Calculated properties

HSE06 on r²SCAN geometries run on amorphous InGaZnO4, O atom (bonded to 3 In; 2.41 Å from the defect) at interstitial H (charge +1; as a hydroxyl; nearest metals In at 2.5 Å, Zn at 2.5 Å, Zn at 2.5 Å, Ga at 2.8 Å and Zn at 3.1 Å) (remark: such values missed their lab check; a learned potential made the glass) finished: nuclear quadrupole coupling constant C_Q of ¹⁷O = 5.16 MHz
LAK on r²SCAN geometries run on amorphous InGaO_x (In/Ga = 3/1), O atom (bonded to 2 In and 2 Ga; 3.84 Å from the defect) at interstitial H (charge -1; as H on metal; nearest metals Ga at 1.7 Å, In at 2.0 Å, Ga at 2.6 Å, In at 3.6 Å and Ga at 3.7 Å) (remark: such values missed their lab check; a learned potential made the glass; usually not the lowest form at this charge) finished: nuclear quadrupole coupling constant C_Q of ¹⁷O = -3.05 MHz
HSE06 on r²SCAN geometries run on amorphous In-Ga oxide (In:Ga = 1:2), O atom (bonded to 1 In and 2 Ga; 3.67 Å from the defect) at an O vacancy (charge +2; the missing O was bonded to 2 In and 1 Ga; nearest metals In at 2.1 Å, Ga at 2.2 Å, In at 2.5 Å, In at 2.9 Å and In at 3.1 Å) (remark: such values missed their lab check; a learned potential made the glass; includes a lasting rearrangement of the glass) finished: nuclear quadrupole coupling constant C_Q of ¹⁷O = 7.45 MHz
HSE06 on r²SCAN geometries run on amorphous In-Ga-Zn-O (In:Ga:Zn = 2:3:1), O atom (bonded to 2 Ga and 1 Zn; 2.81 Å from the defect) at an O vacancy holding two H (charge 0; as two H on metals; the missing O was bonded to 1 In and 2 Ga; nearest metals Ga at 2.0 Å, In at 2.1 Å, Ga at 2.5 Å, In at 3.0 Å and Ga at 3.4 Å) (remark: such values missed their lab check; a learned potential made the glass) finished: nuclear quadrupole coupling constant C_Q of ¹⁷O = 6.02 MHz